Simulation summary

[r²SCAN] Ni6In2BiSb (P-6m2): a = 4.205 Å, cell parameter along the c axis = 10.34 Å, ρ = 9.575 g/cm3, average nearest-neighbor distance = 2.506 Å
[HSE03] CuFeBr2I2 (P1), +1% biaxial strain in the (001) plane (remark: doubtful): m_e* = 7.27 mₑ
[GGA-PBEsol] MgPb3TeS2Se (P1): m_e* = 0.23 mₑ
[SevenNet-0 (machine-learned potential)] Ag2AlBiO4 (P2/m): enthalpy of formation = -1.27 eV per atom
[r²SCAN] TiTa7 (P4/mmm): a = 4.676 Å, cell parameter along the c axis = 6.578 Å, ρ = 15.17 g/cm3, average nearest-neighbor distance = 2.855 Å, shortest Ti nearest-neighbour distance = 2.865 Å, d_max from Ti to its first coordination shell = 2.865 Å
[GGA-PBEsol] CaIn2Sb (P4/mmm): enthalpy of formation = -0.45 eV per atom
[rev-vdW-DF2] SnPt3S4Se4 (P3m1): enthalpy of formation = -0.43 eV per atom
[OFR2] Sr2CaAl7 (P-4m2) (remark: doubtful): electronic DOS in a window of about ±0.2 eV centered on the Fermi energy = 0.336 states/eV per atom
[r²SCAN] Al4As3Sb (R3m): m_e* = 0.32 mₑ
[MACE-MPA-0 (machine-learned potential)] TiMo5Ir2 (P-4m2), under uniaxial strain of +4.5% in the [100] direction: volume per atom = 15.5 A^3/atom
[GGA-PBEsol] CsRbPdSi2 (P3m1): volume per atom = 41.5 A^3/atom
[r²SCAN] HgWF6 (R-3m): directional harmonic mean hole mass ⟨1/m_h*⟩⁻¹ = 2.031 mₑ
[r²SCAN] PbSn2ZnTe4 (Pmm2): reflectivity at 589 nm = 53.61 %, refractive index at 589 nm = 4.649, extinction coefficient at 589 nm = 2.859, refractive index at 193 nm = 1.185, extinction coefficient at 193 nm = 1.889
[SevenNet-0+D3(BJ) (machine-learned potential)] Cd4ZnHgSe6 (P1): volume per atom = 27.8 A^3/atom
[HSE] Ca3SiO5 (I4/mcm): theoretical smallest valence-to-conduction band gap at the same k-point = 5.923 eV
[HSE] Ag2CuInS4 (Aem2): theoretical electronic band gap = 0.00 eV
[GLLB-SC] Ca2ScAgS4 (P2/m), +2.4% [100] uniaxial strain, lateral dimensions fixed: directional harmonic mean hole mass ⟨1/m_h*⟩⁻¹ = 0.674 mₑ
[PET-OMat-S (machine-learned potential)] PbS2 (P4/nmm) (remark: without LO-TO splitting): highest-frequency Γ mode without LO–TO splitting = 186 cm^-1
[MACE-MPA-0 (machine-learned potential)] Fe5Pt3 (I-4m2): volume per atom = 13.6 A^3/atom
[GGA-PBEsol] CrMnAl (I4mm): softest optical mode frequency at q = 0 (negative if unstable) = 282.8 cm^-1
[PET-OMat-S (machine-learned potential)] ZrRuZn5 (P4/mmm): shear modulus (VRH average) = 35.95 GPa, VRH Young's modulus = 95.94 GPa, elastic stiffness c11 = 164.2 GPa, elastic stiffness c12 = 27.77 GPa, elastic stiffness c13 = 89.68 GPa, elastic stiffness c33 = 137.5 GPa
[B1WC] SrMg2Sb2O8 (R-3): theoretical smallest valence-to-conduction band gap at the same k-point = 3.658 eV
[OFR2] URh2Ge2 (I4/mmm), under uniaxial strain of +0.8% in the [100] direction: electronic DOS in a window of about ±0.4 eV centered on the Fermi energy = 0.879 states/eV per atom, highest spin moment of any atom = 2.282 Bohr magnetons
[DD-r2SCANH] monoclinic benzene (C6H6) (P21/c), at 1.5 GPa: theoretical electronic band gap = 6.63 eV